## BaSrIn2Sn2H2 (Pc), 2 + 2 superlattice
PBEsol results
remark: doubtful
electron band mass: 0.24 mₑ

## Na2SrCaSb2 (P-4m2), 1 + 1 superlattice
r2SCAN+D3(BJ) results
remark: doubtful
electron band mass: 0.59 mₑ

## AuLa2LiO2TeS (Pmm2, orthorhombic), 1/1 superlattice
HSE06 results
electron band mass: 0.34 mₑ

## ordered GaAs0.5P0.5 (Pmc21, orthorhombic), 1/1 superlattice
r²SCAN results
remark: doubtful
electron band mass: 0.17 mₑ

## ScRbSeS (Pm, monoclinic), 1/1 superlattice
HSE06 results
remark: doubtful
electron band mass: 0.68 mₑ

## ordered HfSi0.5Ge0.5O4 (P2/c, monoclinic), 2/2 superlattice
PBEsol results
electron band mass: 0.58 mₑ

## NbGaSrBaO6 (F-43m, cubic), 1/1 superlattice
r2SCAN+rVV10 results
remark: doubtful
electron band mass: 1.50 mₑ

## ZnMgC (P4/mmm, tetragonal), 2/2 superlattice
TM results
electron band mass: 0.31 mₑ

## K6OSeS (P3m1, trigonal), 1/1 superlattice
mBJ results
electron band mass: 0.45 mₑ

## KNaCu2Te2 (P-3m1)
HSE06 results
electron band mass: 0.15 mₑ

## chalcopyrite magnesium silicon diphosphide
r2SCAN+D4 results
electron band mass: 0.35 mₑ

## ordered MgGe0.5Si0.5N2 (I-4, tetragonal)
PBEsol results
electron band mass: 0.35 mₑ

## CuSiAsS (R3m, rhombohedral)
SCAN+rVV10 results
electron band mass: 0.25 mₑ

## Sr4SeSTe2 (Pmm2)
LDA results
electron band mass: 0.35 mₑ

## ZnGa2S4 (zinc gallium sulfide) (P-42m, tetragonal)
r²SCAN results
electron band mass: 0.23 mₑ

## BaHOBr (P63mc, hexagonal)
PBEsol results
electron band mass: 0.36 mₑ

## MgZnS2 (P3m1), 1 + 1 superlattice
BLYP+U results
electron band mass: 0.20 mₑ

## KNaYb2Se4 (P-6m2), 1 + 1 superlattice
PBEsol results
electron band mass: 0.48 mₑ

## Mg2CaS3 (P-3m1, trigonal)
HSE06 results
electron band mass: 0.45 mₑ

## α-platinic oxide (P-3m1, trigonal)
LDA+U results
electron band mass: 0.86 mₑ

## VGd2AsO8 (Pmma, orthorhombic), 2/2 superlattice
PBEsol results
remark: doubtful
electron band mass: 4.52 mₑ

## B4SbAsP2 (Pm), 1 + 1 superlattice
r²SCAN results
electron band mass: 0.29 mₑ

## CuBSeS (P-4, tetragonal), 2/2 superlattice
r²SCAN results
electron band mass: 0.48 mₑ

## Li2TaNbFe2Sn2 (P-4m2), 1 + 1 superlattice
LDA results
electron band mass: 0.43 mₑ

## chalcopyrite magnesium silicon arsenide (I-42d, tetragonal)
PBEsol results
electron band mass: 0.34 mₑ

## InSH (Pm, monoclinic)
MS0 results
electron band mass: 0.34 mₑ

## stannite copper cadmium germanium sulfide
r²SCAN results
electron band mass: 0.14 mₑ

## AlLaTe2 (Pm, monoclinic)
M11-L results
electron band mass: 0.55 mₑ

## GaInSe3 (R3m, rhombohedral)
r2SCAN+D3(BJ) results
electron band mass: 0.13 mₑ

## ordered Mg0.25Cd0.25Zn0.25Hg0.25Se (Pmm2, orthorhombic), 1/1 superlattice
vdW-DF-C09 results
electron band mass: 0.08 mₑ

## ordered Ba0.5Sr0.5MgO4 (C2, monoclinic), 1/1 superlattice
PBEsol results
electron band mass: 1.82 mₑ

## matlockite-type BaFI (P4/nmm, tetragonal)
PBEsol results
electron band mass: 0.46 mₑ